DFT results

At the HSE06 ΔSCF on r2SCAN geometries level, the C–N complex (C_Si–Nᵢ) in Si-I (charge -1, atom: C with 4 Si at 1.94 to 2.02 Å, part of the defect) (remark: such values missed their lab check; one k-point can split like atoms by about 0.3 eV) shows a C 1s BE shift referenced to the carbon-on-silicon defect with charge 0 of -0.76 eV.

At the r2SCAN level, a Ga atom (with a share of the trapped electrons; neighbours O at 1.81, 1.87 and 1.88 Å; nearest metal Ga at 2.71 Å; 1.64 Å from the defect) at an O vacancy (charge 0; the missing O was bonded to 2 Ga and 1 Zn; nearest metals Ga at 1.4 Å, Ga at 1.6 Å, Zn at 1.7 Å, Ga at 3.1 Å and Ga at 3.5 Å) in amorphous InGaZnO_x (In/Ga/Zn molar ratio 1/1/4) (remark: such values missed their lab check; a learned potential made the glass; the sign means little, as η is near 1) shows a ⁷¹Ga NMR quadrupolar coupling parameter C_Q of -9.5 MHz and an electric-field-gradient (EFG) asymmetry η of 0.97.

At the ωB97M-V//ωB97X-D3(BJ) level, the gas-phase silylation SiH(CH3)3 + Si2H6 → CH3Si(CH3)2SiH3 + SiH4 shows a transmission coefficient κ (Eckart tunneling, highest TS, 100 °C) of 1.1, a transmission coefficient κ (Eckart tunneling, highest TS, 200 °C) of 1.1, a transmission coefficient κ (Eckart tunneling, highest TS, 300 °C) of 1 and a transmission coefficient κ (Eckart tunneling, highest TS, 400 °C) of 1.

At the RPBE level, InP (space group F4̄3m) (one-dimensional strain normal to (100), laterally clamped) shows a true tensile stress at 36% strain of 15.2 GPa, a true tensile stress at 39% strain of 15.1 GPa, a true tensile stress at 42% strain of 14.9 GPa and a true tensile stress at 45% strain of 14.6 GPa.

According to PBEsol on HSE06 geometries, the model's 21 Si atoms bonded to four O in the amorphous SiO2 in a stack of nitrogen-containing SiO₂ on the (001) surface of silicon (remark: atoms' shifts narrowly missed their lab check; one small model of the interface; the frozen core made Si's shifts 12% too large in test molecules; includes this model's interface dipole) has an avg. initial-state Si 2p CLS vs. mean BE of interior Si of 1.46 eV, a lowest initial-state Si 2p BE shift with respect to the average line position in the Si interior of 1.16 eV and a Si 2p ΔBE_max (initial state, vs. Si-interior mean) of 1.65 eV.

At the transition-state theory on HSE06-D3(BJ)//r2SCAN+rVV10 level, the reaction O-H* + HfCp(OMe)3 → O-Hf(C5H5)(OMe)2* + MeOH (HfCp(OMe)3 = (cyclopentadienyl)trimethoxohafnium) on amorphous TiO2 with 4.1 OH per nm² (1.46 nm² cell, gas at 10 Pa) (remark: r2SCAN+rVV10 missed its lab check on sticking probabilities; one patch of a glass that a learned potential made; with estimated vibrations) shows a log10 of the net rate per site in s⁻¹ at 150 °C, ignoring competing reactions of 4.1, a log10 of the net rate per site in s⁻¹ at 250 °C, ignoring competing reactions of 4.1, a log10 of the net rate per site in s⁻¹ at 350 °C, ignoring competing reactions of 4.1 and a log10 of the net rate per site in s⁻¹ at 450 °C, ignoring competing reactions of 4.0.

According to HSE06-D3(BJ)//r2SCAN+rVV10, the etch step (*O)2SiCl2 + HF(g) → (*O)SiCl2F + *OH (HF breaking the Si-O back bond) on (0001)-oriented α-quartz (SiO₂) with 9.7 × 10¹⁴ geminal surface hydroxyls per cm² (simulation cell of 1.44 nm²) (remark: r2SCAN+rVV10 missed its lab check on barriers) has a reaction barrier measured from the adsorbed initial state of 1.65 eV, a saddle-point energy relative to the separated-reactant asymptote of 1.21 eV and an E_a,rev of 1.05 eV.

According to transition-state theory on HSE06-D3(BJ)//r2SCAN+rVV10, the reaction N-H* + Ru(EtCp)2 → N-Ru(EtCp)* + EtCpH (Ru(EtCp)2 = bis(ethylcyclopentadienyl)ruthenium) on amorphous Si3N4 with 4.3 NH2 and 4.3 NH per nm² (1.16 nm² cell, gas at 10 Pa) (remark: r2SCAN+rVV10 missed its lab check on sticking probabilities; a higher saddle may lie on the way; a lower path may exist; crowded by its periodic images; its edge-sharing tetrahedra may be unusually reactive; one patch of a glass that a learned potential made; the slab has a lower form) has an Arrhenius E_a of the reaction from the adsorbed state at 250 °C of 2.59 eV and a common logarithm of the forward reaction rate coefficient (per second, from the adsorbed state) at 250 °C of -12.7.

According to PBEsol on rescaled r2SCAN geometries, a freestanding nanowire (growth direction [010], diameter 0.57 nm) of PtSi (space group Pnma) (Pt₃Si₃ per period, 6 atoms in total) (remark: this method missed its lab check on elements' work functions; run without spin, though it may be magnetic) has an electron work function of 4.73 eV.

According to PBE0-D3(BJ)//ωB97X-D3(BJ), the gas-phase dissociation GeMe(CF3) → Ge(CF3) + CH3 (remark: not checked against measurements) has a bond dissociation energy (BDE) at 0 K of 2.77 eV.

At the ωB97X-D3(BJ) level, gaseous Nb(NtBu)Br3⁺ (doublet, cation of: tribromo(tert-butylimido)niobium) shows an interatomic distance d(Nb-N) of 1.821 Å, a shortest centre–ligand Nb–Br bond distance of 2.355 Å, a longest Nb–Br distance from the central atom to a ligand of 2.370 Å, a minimum bond angle θ(Br–Nb–Br) of 110 deg, a largest Br–Nb–Br bond angle of 116 deg and a smallest Br–Nb–N valence angle of 105 deg.

At the ωB97M-V//ωB97X-D3(BJ) level, gaseous Al(iPr) (name: isopropylaluminium) shows a cation energy change on optimisation from the neutral molecule's geometry of -0.20 eV.